Simulation summary

Within HSE06, TaNb3O10 in Pm (remark: doubtful: it includes the strain energy of another functional's geometry) is found to have an energy relative to the composition-weighted average of Ta2O5 and Nb2O5 in their Pbam forms of 0.885 meV/atom.

Within HSE06, TaNbO5 in Pmc21 (remark: doubtful: it includes the strain energy of another functional's geometry) is found to have an energy relative to the composition-weighted average of Ta2O5 and Nb2O5 in their Pbam forms of 1.597 meV/atom.